First-principles data

## cubic ZnO2, Fe_Zn center, 25% Fe
AK13 results
M_tot per cell: 0.002 Bohr magnetons
largest local magnetic moment (spin contribution): 0.000 Bohr magnetons

## tetragonal MoCoGa intermetallic (space group I4mm), neutral Mo_Ga center, 27-atom cell
HISS results
remark: doubtful
M_tot per cell: 16.13 Bohr magnetons

## CoI3 (space group C2/m), Te substituting for I (site 1 of 2), 1 in 24
rVV10 results
M_tot per cell: 1 Bohr magnetons
largest local magnetic moment (spin contribution): 0.235 Bohr magnetons

## AgFeZr2F11 (space group C2/m), Sc substituting for Zr, 1 in 4
PBEsol results
M_tot per cell: 9 Bohr magnetons
largest local magnetic moment (spin contribution): 3.834 Bohr magnetons

## trigonal WMoSeTe3 (space group P3m1), Sb_W center (next to 6 Se), 12.5% Sb
rVV10 results
remark: doubtful
M_tot per cell: 0.141 Bohr magnetons
largest local magnetic moment (spin contribution): 0.030 Bohr magnetons

## Ba3SiO5 (space group I4/mcm), Mg substituting for Si, 1 in 4
HSE06 results
M_tot per cell: 2 Bohr magnetons
largest local magnetic moment (spin contribution): 0.277 Bohr magnetons

## tetragonal RbCuCl3 (rubidium copper chloride) (space group I4/mmm), neutral Cl_Cu center (4-fold site), 30-atom cell
r2SCAN+D3(BJ)-ATM results
M_tot per cell: 0.000 Bohr magnetons
largest local magnetic moment (spin contribution): 0.373 Bohr magnetons

## CrPd2O6 (chromium palladium oxide), neutral V_O center (next to 1 Cr and 2 Pd) in a sheet, 27-atom cell
TASK results
M_tot per cell: 6 Bohr magnetons
largest local magnetic moment (spin contribution): 2.610 Bohr magnetons

## Cd4Zn4SSe7 (space group P3m1), neutral Cd vacancy (site 4 of 4), 48-atom cell
PBEsol results
remark: doubtful
M_tot per cell: 0.216 Bohr magnetons
largest local magnetic moment (spin contribution): 0.037 Bohr magnetons

## monoclinic KCrC4H4O10 (space group C2/m), neutral V_O center (site 1 of 3), 40-atom cell
r²SCAN results
M_tot per cell: 6 Bohr magnetons
largest local magnetic moment (spin contribution): 2.545 Bohr magnetons

## wurtzite GaAs (space group P63mc), Hf_Ga center, 6.25% Hf
r²SCAN results
remark: doubtful: the moment doesn't fit the electron count, so bands are partly filled on this k-mesh
M_tot per cell: 0.854 Bohr magnetons
largest local magnetic moment (spin contribution): 0.283 Bohr magnetons

## orthorhombic YAlGeO5 (space group Pbam), In_Ge center, 1 in 4
TM results
M_tot per cell: 1 Bohr magnetons
largest local magnetic moment (spin contribution): 0.136 Bohr magnetons

## rhombohedral Sr3CaIrO6 (strontium calcium iridium oxide) (space group R-3c), N_O center, 1 in 24
HSE06 results
M_tot per cell: 5 Bohr magnetons
largest local magnetic moment (spin contribution): 0.835 Bohr magnetons

## RuRhNi2Al4 (space group P4/mmm), Co substituting for Ru, 1 in 4
HISS results
remark: doubtful
M_tot per cell: 5.354 Bohr magnetons

## NiAs-type MgTe (space group P63/mmc), V substituting for Mg, 1 in 36
DD-r2SCANH results
M_tot per cell: 3 Bohr magnetons
largest local magnetic moment (spin contribution): 2.652 Bohr magnetons

## orthorhombic CuC2N3 (space group Cmcm), Pt_Cu center, 1 in 6
MVS results
remark: doubtful
M_tot per cell: 0.114 Bohr magnetons
largest local magnetic moment (spin contribution): 0.062 Bohr magnetons

## ilmenite-type ZnSnO3, Mg_Sn center, 1 in 8
r2SCAN+rVV10 results
M_tot per cell: 2 Bohr magnetons
largest local magnetic moment (spin contribution): 0.200 Bohr magnetons

## Mo2VReTe8 (space group Pmm2), Br substituting for Te (next to 2 Mo and 1 Re), 12.5% Br
rVV10 results
remark: doubtful
M_tot per cell: 0.736 Bohr magnetons

## orthorhombic Mg3V2O8 (magnesium vanadium oxide) (space group Cmce), Co_Mg center (site 1 of 2), 1 in 6
PBEsol results
M_tot per cell: 3 Bohr magnetons
largest local magnetic moment (spin contribution): 2.442 Bohr magnetons

## tetragonal FrInO2 (francium indium oxide) (space group I-42d), neutral V_In center, 32-atom cell
PBEsol results
M_tot per cell: 3 Bohr magnetons
largest local magnetic moment (spin contribution): 0.562 Bohr magnetons

## stannite Cu2CdSiTe4 (space group I-42m), vanadium atom occupying a cadmium lattice site, 1 in 4
HSE06 results
M_tot per cell: 3 Bohr magnetons
largest local magnetic moment (spin contribution): 2.706 Bohr magnetons

## ε-InSe, Re substituting for Se (site 1 of 2), 1 in 16
r²SCAN results
M_tot per cell: 3 Bohr magnetons
largest local magnetic moment (spin contribution): 2.527 Bohr magnetons

## Lu2Ge2O7 (space group C2/m), N substituting for O (site 3 of 3), 1 in 21
PBEsol results
M_tot per cell: 1 Bohr magnetons
largest local magnetic moment (spin contribution): 0.612 Bohr magnetons

## orthorhombic W6PCl17 (space group Imm2), neutral V_Cl center (site 6 of 8), 24-atom cell
SOGGA11 results
M_tot per cell: 1 Bohr magnetons
largest local magnetic moment (spin contribution): 0.540 Bohr magnetons

## monoclinic In4Ga3AlP8 (indium gallium aluminum phosphide) (space group Pm), neutral V_In center (site 1 of 4), 32-atom cell
LDA results
remark: doubtful
M_tot per cell: 0.934 Bohr magnetons

## trigonal Sr3Ga3Ge2TaO14 (space group P321), In_Ge center, 1 in 4
AM05 results
M_tot per cell: 1 Bohr magnetons
largest local magnetic moment (spin contribution): 0.299 Bohr magnetons

## cinnabar CdTe (space group P3121), W substituting for Cd, 1 in 12
PBEsol results
remark: doubtful: the moment doesn't fit the electron count, so bands are partly filled on this k-mesh
M_tot per cell: 2.111 Bohr magnetons
largest local magnetic moment (spin contribution): 1.383 Bohr magnetons

## K2Ca2SbBi (space group P4mm), Te substituting for Bi, 1 in 4
r²SCAN results
remark: doubtful: the moment doesn't fit the electron count, so bands are partly filled on this k-mesh
M_tot per cell: 0.778 Bohr magnetons
largest local magnetic moment (spin contribution): 0.038 Bohr magnetons

## RbAgSiF6 (space group P312), neutral O interstitial, 27-atom cell
TASK results
M_tot per cell: 2 Bohr magnetons
largest local magnetic moment (spin contribution): 0.968 Bohr magnetons

## monoclinic AlSeAt (space group C2/m), neutral At_i center, 36-atom cell
r2SCAN+D3(BJ) results
M_tot per cell: 1.002 Bohr magnetons
largest local magnetic moment (spin contribution): 0.347 Bohr magnetons

## Ruddlesden–Popper K2SrTa2O7, neutral V_O center (site 3 of 3), 24-atom cell
HLE17 results
remark: doubtful: the moment doesn't fit the electron count, so bands are partly filled on this k-mesh
M_tot per cell: 1.875 Bohr magnetons
largest local magnetic moment (spin contribution): 0.539 Bohr magnetons

## monoclinic CaV2O6 (calcium vanadium oxide) (space group C2/c), Sn_V center, 1 in 8
r²SCAN results
M_tot per cell: 1 Bohr magnetons
largest local magnetic moment (spin contribution): 0.807 Bohr magnetons